First-principles data

trigonal InNO₂ in #152
functional: MGGAC
hole conductivity effective mass (directional harmonic mean): 0.769 m0

tetragonal YC2 in I4/mmm
functional: HSEsol
DOS within ~0.4 eV of EF: 0.206 states/eV per atom

orthorhombic NaHgPO₄ in #63, S incorporated on the O sublattice (S_O) (site 2 of 2), 1 out of 16
functional: hybrid DFT (HSE06)
theoretical largest eigenvalue gap in the neighborhood of the Fermi level: 2.229 eV
theoretical energy of the lowest unoccupied state relative to the highest occupied state: 2.229 eV

Y2Pd6B in R-3m, (0001) surface, 18.5 Å film
functional: vdW-DF3-opt2
remark: doubtful: it includes the strain energy of another functional's geometry
E_surf: 1.51 J m-2